## LaAl3O6 (C2/c)
r2SCAN+rVV10 results
volume: 12.9 Å³/atom

## trigonal MoSeS (#164), Vac_Se^0, under selenium-rich conditions
r2SCAN+rVV10 results
formation energy: 2.70 eV

## tetragonal ReOsAlSi2 (#107)
DFT-r2SCAN results
density: 11.55 g/cm³
energy above competing phases: -31 meV/atom
cohesive energy: 6.23 eV/atom

## trigonal Be2PoTe (#156), H_i
r2SCAN+rVV10, against HSE06's band edges results
defect's donor level, below the conduction-band bottom: 2.18 eV
defect's acceptor level, above the valence-band top: 0.37 eV
defect's deepest level, from the nearer band edge: 0.37 eV
formation energy of interstitial H⁺ at the valence-band top: 1.73 eV